First-principles data

Formula & Symmetry & System & Functional & Remark & Result \\
\hline
orthorhombic Ta3N5 & - & interstitial Pt atom & DD-RSH-CAM & a lower state may be missing; spin-orbit coupling matters here, and is left out; less sure for a partly filled d or f shell; a charge may not be stable; this method missed its lab check & transition level above valence band (+4/+2) 0.06 eV; transition level below conduction band (+4/+2) 2.25 eV \\
Ni & Fm-3m & A-step kink (close-packed edge, square microfacet) on (111) terraces, non-reconstructed (9 7 13) vicinal slab, 6.1 Å kink separation, 8.2 Å terrace width, mean for 10-coordinate nickel atoms counting bonds up to 2.94 Å & DFT-PBEsol & - & outward displacement from the bulk site (normal to the vicinal surface) 0.04 Å; mean change in its bond lengths from the bulk -0.1 %; centre of its occupied d states (relative to the Fermi level) -1.89 eV; atomic magnetic moment 0.67 μB \\
antipolar Pbca phase of HfO2 with Ag substituted on 6.25% of the cation sites and 4.69% of the O sites vacant for charge compensation & - & relaxed lattice parameters and positions (zero stress), one Hf30Ag2O61 SQS, no configurational averaging & r2SCAN+rVV10 & - & mean Bader charge of Ag 0.64 e; mean Bader charge of Hf 2.72 e; mean Bader charge of O -1.36 e \\
OH-terminated amorphous HfO2 (6.7 OH nm⁻²) & - & surface O atom (bonded to H and Hf, and to Si of the adsorbate; 0.1 Å below the adsorbate-free surface's top heavy atom; one of 2 alike) beside intact adsorbed SiI4, surface coverage 0.84 nm⁻² & PBEsol ΔSCF on r2SCAN+rVV10 geometries & its lab check passed, but had no case like this; one small patch, and a learned potential made the glass; at best metastable, as a reacted form is lower & core-level O 1s binding energy (from the vacuum level of the adsorbate-free surface, calibrated to one measured line) 536.87 eV; core-level O 1s binding-energy shift (relative to the substrate's own line) 2.35 eV \\
the reaction SiHBr3* → SiHBr2* + Br* on Si-terminated Mo5Si3(110) & - & - & rev-vdW-DF2 & not checked against measurements & reaction energy (each species adsorbed separately) -2.23 eV \\
Ni3Si & Pm-3m & L12 structure, in tension along [110], other stresses relaxed & DFT-PBEsol & past the first instability in r2SCAN & true tensile stress (at 5% tensile strain) 11.6 GPa; true tensile stress (at 7.5% tensile strain) 14.5 GPa; true tensile stress (at 8.8% tensile strain) 15.2 GPa; true tensile stress (at 10% tensile strain) 15.4 GPa; true tensile stress (at 11.2% tensile strain) 15.1 GPa; true tensile stress (at 12.5% tensile strain) 14.4 GPa \\
gas-phase dissociative ionization e⁻ + Sc(NEtMe)2(OH) → Sc(NEtMe)(OH)⁺ + NEtMe + 2 e⁻ & - & - & PBE0-D3(BJ)//ωB97X-D3(BJ) & not checked against measurements & thermochemical threshold energy at 0 K 8.81 eV \\
amorphous In-Ga-Zn-O (In:Ga:Zn = 2:1:2) & - & O atom (of those within 4 Å) whose 1s level changes most at an O vacancy holding one H (charge -1; with two electrons trapped on metals) & LAK ΔSCF on r2SCAN geometries & not checked against measurements; a learned potential made the glass; without the cell's charged background, about 0.2 eV higher per unit of positive charge; most sites may ionize in a larger cell; some sites aren't minima in HSE06; some sites include a lasting rearrangement of the glass; most sites are probably less stable than at charge +1 & core-level O 1s binding-energy shift (relative to its element's mean in the defect-free film, mean over the 3 sites where it's bonded to 1 In and 3 Zn) -0.56 eV \\
reaction SiF3-H + OH⁻ in water with N(CH3)4⁺, breaking the Si-H bond & - & 3 extra explicit H2O, [preassociated etchant] = 1 M, associative alternative to the lowest-energy path found & PBE0-D3(BJ)/SMD//B3LYP-D4 & this method missed its lab check; rough, as a constrained structure stands in for a saddle & Gibbs energy barrier at 25 °C (largest rise from the reactants or any minimum reached first) 97.4 kJ/mol \\
α-AlF3(01-12) at its sixfold site & - & ligand transfer F* + AlCl(CH3)2 → CH3* + AlFCl(CH3), which hands CH3 to a top Al atom (originally bonded to 6 F; already with 2 CH3 in place of as many F), 1.92 nm² cell & RPBE//r2SCAN+rVV10 & not checked against measurements; other bonds change too & reaction energy (from the separated reactants to the separated products) 0.60 eV; reaction energy (from the separated reactants to the adsorbed products, before desorption) -0.43 eV; desorption energy of the gaseous product 1.03 eV \\
amorphous SiO2 film with Mo(110) top and bottom electrodes and 1.8 × 10¹⁴ cm⁻² of extra oxygen & - & added B atom (bonded to 2 O at 1.39 to 1.40 Å and 3 Mo at 2.27 to 2.67 Å; 1.7 Å into the amorphous SiO2 from the electrode's outer plane) at interstitial B (1.7 Å into the amorphous SiO2 from the electrode's outer plane) in a stack & DFT-r2SCAN & one small model of the interface; the stack has a lower, rebuilt form; includes a wider rearrangement of the stack & Bader charge of B (ground state) 1.21 e; gain of electrons on the atom with a core hole (in the bands within about 1 eV of the Fermi level) 0.25 \\
the reactant complex of the gas-phase abstraction Pt(CH3)3Cp + O → Pt(CH2)(CH3)2Cp + OH & - & triplet & PW6B95-D3(BJ)//ωB97X-D3(BJ) & not checked against measurements & enthalpy at 298 K relative to the separated reactants -23.3 kJ/mol \\
a single Ta adatom on Au(111) under 1.5% of biaxial tension & - & - & transition-state theory on RPBE & not checked against measurements; the adatom is metastable, as it's lower once it enters or rearranges the surface; the prefactor is assumed, and may be tenfold off; only a scale, as the barrier is under 3 kT & rate per path of hopping in the easiest direction (250 °C) 1e+12 s⁻¹; rate per path of hopping in the easiest direction (400 °C) 2.3e+12 s⁻¹ \\
B4 ZnO & - & vacancy on the Zn sublattice paired with Ga replacing Zn, minimum-energy configuration at every charge state & DFT-HSE06 & not checked against measurements & lowest principal value of the elastic dipole (positive if it expands the crystal) (charge 0) 0.9 eV; middle principal value of the elastic dipole (positive if it expands the crystal) (charge 0) 1.5 eV; highest principal value of the elastic dipole (positive if it expands the crystal) (charge 0) 2.2 eV \\
HfO2 (polar orthorhombic Pca2₁) doped with La on 6.25% of the cation sublattice and charge-balanced by vacancies on 1.56% of O sites & - & -2% biaxially strained (001) film, disorder represented by a single Hf30La2O63 SQS, concerted polarization flip, polar and spacer layers exchanging roles & r2SCAN+rVV10 & - & mean travel of the anions relative to the cations 0.569 Å; effective charge of an anion over its travel -2.02 e \\
initially bare β-Si3N4(10-10), after replacing 2.3 N per nm² by 3 Cl each & - & 1.32 nm² cell & HSE06//r2SCAN+rVV10 & a rebuilt layer, which a real surface needn't reach & shift of the vacuum level from the unmodified surface (against the potential deep in the slab) 0.18 eV \\